DFT results

rock-salt SnSe (Fm-3m); rVV10; enthalpy of formation -0.48 eV per atom; vs observed: SnSe (Pnma): formation enthalpy = -21.5 kcal/mol (298 K)
tetragonal Cd<sub>2</sub>MgS<sub>3</sub> (I-4m2); GGA-PBEsol; static dielectric constant κ 8.5
AlB3N4 (Imm2), at 4.5 GPa; GFN1-xTB (tight binding) (remark: doubtful); hole conductivity effective mass (directional harmonic mean) 1.303 mₑ
rhombohedral Ta<sub>3</sub>V<sub>8</sub>W (R3m); PET-OMat-S (machine-learned potential); volume 14.9 Å³ per atom